Computed values

Calculations on Pb3Ti2SnO9 in P4/mmm (at 12 GPa) with MACE-MPA-0 (machine-learned potential) yield a volume of 12 Å³/atom.
Calculations on Nb2WIrO8 in Cmm2 with PBE yield a volume of 12 Å³/atom.